PET-MAD-S 1.6 (machine-learned potential) run on Pt-Hg compound PtHg₂ (P4/mmm, tetragonal), -1.5% uniaxial strain along [110] finished: E_strain = 0.617 meV per atom, applied uniaxial stress (σ > 0 for tension) = -0.574 GPa
DFT-PBEsol run on ordered Hf₀.₅Zr₀.₅NbN₂ (Pmm2, orthorhombic), +1% biaxial strain in the (001) plane finished: volume per atom = 11.1 Å^3/atom